DFT results

Task: estimate the RPBE ΔSCF on r2SCAN+rVV10 geometries result for a surface Ni atom (bonded to 4 Si, and to S of the adsorbate; 0.3 Å above the adsorbate-free surface's top heavy atom) beside intact adsorbed BuSH on clean (010) face of orthorhombic NiSi (Pnma, shortest axis b) (adsorption density 0.89 nm⁻²) (remark: its lab check passed, but had no case like this; the thin slab distorts; the surface is metastable, as it has a lower form; its calibration, in a metal, may not carry over; at best metastable, as a reacted form is lower).
Answer: binding energy of the Ni 2p3/2 photoemission line (zero at the Fermi level, calibrated using one measured line) 853.05 eV